Formula, Case, Theory, Remark, Result
the reaction MoCl4* → MoCl3* + Cl* on Mo(321) precovered with 7.2 Cl per nm², 1.11 nm² cell, RPBE//rev-vdW-DF2, "the saddle has no imaginary mode on a rigid slab; the layer rearranges into a higher form than its reference, and a lower one may exist; the saddle is mainly another motion than the bond's breaking; the top lies below the separated reactants or products", "energy of the transition state relative to the gas-phase reactant 0.20 eV; energy of the transition state less that on the clean surface, both relative to the gas 3.92 eV"
reaction Ru(acac)2(CO)₂* → Ru(CH₃C(O)CHC(CH₂)O)(acac)(CO)₂* + H* on Ru(0001) precovered with 5.0 CH₃ per nm², "1.59 nm² cell, acac: acetylacetonate", r2SCAN+rVV10//rev-vdW-DF2, the same calculation in rev-vdW-DF2 missed its lab check on clean surfaces' barriers; any barrier to entering the layer is left out, energy of the transition state relative to the gas-phase reactant -2.01 eV
the reaction Ir(Me-amd)(CO)2* → Ir(Me-amd)(CO)* + CO* on Ir(111) precovered with 11.2 Al per nm², "1.61 nm² cell, Me-amd: N,N'-dimethylacetamidinate", rev-vdW-DF2, "this method missed its lab check on clean surfaces' barriers; the barrier may be far too high, as the path may not begin at the reactant's lowest pose; the surface itself rearranges; the search may have missed a lower arrangement of the layer", energy of the transition state relative to the gas-phase reactant -2.29 eV